First-principles data

substrate-free ultrathin film of anatase-type TiO<sub>2</sub> (parent space group I41/amd, (100) orientation, 8 cation layers), in-plane lattice relaxed, with areas as cut, bare by LDA on r²SCAN+rVV10 geometries (remark: not checked against measurements; these methods wrongly put other TiO2 phases below rutile) -> energy relative to the bulk rutile (P42/mnm) phase 206.9 meV per cation, energy of the crystal that it was cut from relative to the bulk rutile (P42/mnm) phase -35.8 meV per cation